Computed values

## PSU [P4/nmm, no. 129], neutral uranium vacancy (V_U), 24 atoms/cell
PBEsol results
mean radial displacement of the defect's first coordination shell (positive outward): -0.072 Å
largest atomic shift in the host crystal: 0.123 Å

## C₅MoSi₂Ti₂ [R3m, no. 160], neutral carbon vacancy (V_C) (next to 1 Mo and 3 Si), 40 atoms/cell
r2SCAN results
mean radial displacement of the defect's first coordination shell (positive outward): -0.136 Å
largest atomic shift in the host crystal: 0.423 Å